DFT results

According to r²SCAN, Zr$_2$Co$_2$Si (space group Cmmm) has a Fermi-level DOS projected onto Zr 4d orbitals (per eV per Zr atom) of 0.85, a Fermi-level DOS projected onto Co 3d orbitals (per eV per Co atom) of 0.60 and a Fermi-level DOS projected onto Si 3p orbitals (per eV per Si atom) of 0.36.
At the r²SCAN level, Cu$_3$Ti$_3$NbO$_{12}$ (space group R$\bar{3}$) shows a ⟨V$_{Bader}$⟩(Cu) of 8.9 Å^3, a ⟨V$_{Bader}$⟩(Ti) of 6.9 Å^3, a ⟨V$_{Bader}$⟩(Nb) of 8.9 Å^3 and a ⟨V$_{Bader}$⟩(O) of 11.9 Å^3.
According to r²SCAN, SrCaAuGa (space group Amm2) has a ⟨V$_{Bader}$⟩(Sr) of 21.5 Å^3, a ⟨V$_{Bader}$⟩(Ca) of 16.8 Å^3, a ⟨V$_{Bader}$⟩(Au) of 39.5 Å^3 and a ⟨V$_{Bader}$⟩(Ga) of 34.8 Å^3.
At the r²SCAN level, BaEuZr$_2$O$_6$ (space group P4/mmm) shows an E(VB) − E(VB−1) in the spin channel of the valence-band maximum of 0.00 eV.